1. interstitially incorporated Ga in amorphous TaC, relaxed from the largest voids, mean over sites: PBEsol on r2SCAN geometries (remark: the same calculation in r2SCAN missed its lab check; a learned potential made the glass; the glass settled further at some sites; a lower path may be missing; other atoms move most in some hops; single hops understate the barrier to diffusion) energy barrier of the most facile single hop 1.94 eV